DFT results

r²SCAN shifted to the HSE06 gap gives CsIF4 (I4/mcm, tetragonal) a real part of the refractive index at 589 nm with the electric field perpendicular to c of 1.55 and a n (E ∥ c, λ = 589 nm) of 1.67.

r²SCAN shifted to the HSE06 gap gives K2Cr2PuS6 (C2/m) a n(589 nm, E ⊥ ab) of 2.25, a refractive index at 589 nm for light polarized along b of 2.73 and a refractive index na at 589 nm of 2.81.

r²SCAN+rVV10 shifted to the HSE06 gap predicts that HgInGaTe4 (I-4) has a real part of the refractive index at 589 nm with the electric field perpendicular to c of 3.84 and a n (E ∥ c, λ = 589 nm) of 3.78.

r²SCAN+rVV10 shifted to the HSE06 gap gives La2NiSiI2 (P3m1) a real part of the refractive index at 589 nm with the electric field perpendicular to c of 3.37 and a n (E ∥ c, λ = 589 nm) of 3.59.

r²SCAN+rVV10 shifted to the HSE06 gap gives C15H17FN2O5 (P21) a refractive index at 589 nm for light polarized at 4° to a of 1.60, a refractive index at 589 nm for light polarized along b of 1.66 and a refractive index at 589 nm approximately along c* of 1.71.

r²SCAN shifted to the HSE06 gap gives cadmium metagermanate (CdGeO3) (C2/c, monoclinic) a refractive index at 589 nm for light polarized at 29° to a of 1.89, a refractive index at 589 nm for light polarized along b of 1.90 and a refractive index at 41° from [001] at a wavelength of 589 nm of 1.92.

r²SCAN shifted to the HSE06 gap + SOC predicts that Cs2YbBrCl3 (I4mm) has a real part of the refractive index at 589 nm with the electric field perpendicular to c of 1.74 and a n (E ∥ c, λ = 589 nm) of 1.70.

r²SCAN+rVV10 shifted to the HSE06 gap predicts that RbGd2AgS4 (Cmcm, orthorhombic) has a refractive index na at 589 nm of 2.56, a refractive index at 589 nm for light polarized along b of 2.47 and a n (E ∥ c, λ = 589 nm) of 2.58.

r²SCAN+rVV10 shifted to the HSE06 gap gives TlGdSiSe4 (P2_1, monoclinic) a refractive index at 589 nm for light polarized at 48° to a of 2.78, a refractive index at 589 nm for light polarized along b of 2.80 and a refractive index at 29° from [001] at a wavelength of 589 nm of 2.82.

r²SCAN shifted to the HSE06 gap predicts that Na8As2S (C2/m, monoclinic) has a refractive index at 589 nm for light polarized along b of 2.63, a refractive index at 3° from [001] at a wavelength of 589 nm of 2.81 and a 589 nm index of refraction with vibration direction approximately normal to (100) of 2.90.

r²SCAN shifted to the HSE06 gap predicts that SrLaMgTaO6 (Pc, monoclinic) has a refractive index at 19° from [001] at a wavelength of 589 nm of 2.02, a refractive index at 589 nm for light polarized along b of 2.03 and a refractive index at 589 nm for light polarized at 16° to a of 2.04.

r²SCAN shifted to the HSE06 gap predicts that RbRh(PO4)2 (C2/m, monoclinic) has a real part of the refractive index at 589 nm with the electric field 15° off the b axis of 0.54, a refractive index at 38° from [001] at a wavelength of 589 nm of 0.93 and a refractive index at 589 nm for light polarized at 43° to a of 1.18.